Computed values

Y6Rh2In in Immm by DFT-r2SCAN -> R at λ = 450 nm 49 %, R at λ = 550 nm 56 %, R at λ = 633 nm 53 %, R at λ = 650 nm 54 %
SrPdGa$_{11}$ in C2/m by DFT-r2SCAN -> R at λ = 450 nm 77 %, R at λ = 550 nm 77 %, R at λ = 633 nm 78 %, R at λ = 650 nm 78 %
Ca$_2$AgZn$_3$Al$_4$ in P$\bar{4}$m2 by DFT-r2SCAN -> R at λ = 450 nm 55 %, R at λ = 550 nm 56 %, R at λ = 633 nm 53 %, R at λ = 650 nm 54 %
HfVPt$_6$ in P4/mmm by DFT-r2SCAN -> R at λ = 450 nm 59 %, R at λ = 550 nm 59 %, R at λ = 633 nm 57 %, R at λ = 650 nm 56 %